Compound; Space group; System; Functional; Remark; Result
Au₂Ag; I4/mmm, no. 139; neutral B in an interstitial position, Ag-rich environment, 27 atoms per supercell; optPBE-vdW; doubtful: it includes the strain energy of another functional's geometry; energy of formation 2.2 eV
Zr8Bi; I4/mmm; neutral Zr vacancy (next to 1 Bi and 11 Zr), 27-atom cell; DFT (LDA); -; electronic density of states near the Fermi level (within about 0.4 eV) 1.238 states/eV per atom
Mg₂CrAl₃S₈; R3̄m, no. 166; neutral Mg vacancy defect, 28-atom host supercell; DFT (r2SCAN); -; "mean outward NN displacement Δr around the defect 0.040 Å; max. displacement of host atoms 0.083 Å"
SrTaIr (100) surface; P4/nmm, no. 129; slab thickness = 9.0 Å; vdW-DF2; -; electronic density of states near the Fermi level (within about 0.2 eV) 1.131 states/eV per atom
Y₂IrNi₃Ga₄; C222, no. 21; Cu atom occupying a Ni lattice site (4-fold site), substituted fraction x = 1/9; DFT (r2SCAN); -; substitutional energy 0.4 eV
CoV; -; film, in (110) orientation,, approx. thickness 10 Å, Fe instead of the outermost Co; PBEsol+DMFT; -; "maximum long-time d-shell magnetic moment in the paramagnetic phase 0.735 μB; maximum instantaneous local moment of a d shell 2.076 μB; effective mass enhancement 1.939"
Y4PtZn2Al; R-3m; (11-20) surface, 9.9 Å film; hybrid DFT (HSE06); -; calculated bandgap energy 0.0 eV
Mg2HfZn3; -; (101) film, about 12 Å thick ({310} on the underlying cubic axes); hybrid DFT (HSE06); -; vacuum work function 4.0 eV